DFT results

## AgCrSSe (space group R3m), +1% uniaxial strain along [0001]
GGA-PBEsol results
volume: 19 Å3/atom

## magnesium zinc selenide Mg5ZnSe6 (space group R3)
DFT-LDA results
electron band mass: 0.15 m_0

## Al2NCl, isolated sheet, +1.5% biaxial strain in its plane
GGA-PBE results
theoretical bandgap: 2.5 eV

## Al6P5As (space group P3m1)
HSE06@PBE results
theoretical bandgap: 2.0 eV